{"compound": "the gas-phase reaction Y(thd)3 → Y(thd)2 + thd", "system": "thd: 2,2,6,6-tetramethyl-3,5-heptanedionato", "method": "PBE0-D3(BJ)", "smallest Y-O interatomic distance to the leaving ligand in the reactant [angstrom]": 2.231, "maximum Y-O distance to the leaving ligand in the reactant [angstrom]": 2.239, "total bond order to the leaving ligand (Wiberg-Mayer analysis)": 0.87, "atoms-in-molecules (AIM) charge on the leaving ligand in the reactant [e]": -0.78, "vertical bond dissociation energy, electronic energy only [kJ/mol]": 629}